DFT results

A thin (001)-oriented layer of MgO (~8 Å thick, outermost Mg replaced by Ni) was studied in PBEsol, where its average nearest-neighbor distance ⟨dNN⟩ equals 2.058 angstrom, its geometric thickness (center to center of the outermost atoms) equals 6.291 angstrom and its shortest interatomic distance between a substituted site and the remainder of the film equals 2.061 angstrom. a (0001)-oriented hcp In surface (t_film = 7.9 Å) was studied in r2SCAN, where its average nearest-neighbor distance ⟨dNN⟩ equals 3.275 angstrom, its height difference between the highest and lowest nuclei in the film equals 5.263 angstrom and its smallest interatomic separation equals 3.275 angstrom.